Simulation summary

HSE06 on r2SCAN geometries (VASP) predicts that substitutional Zr on the Ga sublattice at an anti-phase boundary on (110) in cubic gallium antimonide in F-43m (net charge +1, measured from its energy on the bulk site) (remark: not checked against measurements) has an E_site at d = 1.0 Å from the fault center (neighbors: 1 Ga, 3 Sb) of 0.446 eV and a site energy ΔE for 4-fold Sb coordination, 3.3 Å from the central plane of the planar defect of -0.022 eV.

r2SCAN (VASP) predicts that B on Ga's site at the antiphase boundary on (110) in GaP in F-43m (after sliding sideways from the ideal structure, charge 0, relative to its site in the bulk) (remark: not checked against measurements; the reference site may not be converged) has an E_site at d = 0.9 Å from the fault center (neighbors: 3 P, 1 Ga) of -0.201 eV, a site energy ΔE for 4-fold P coordination, 2.9 Å from the central plane of the planar defect of 0.160 eV, a site energy ΔE for 4-fold P coordination, 4.9 Å from the central plane of the planar defect of -0.065 eV and a site energy ΔE for 4-fold P coordination, 6.8 Å from the central plane of the planar defect of 0.097 eV.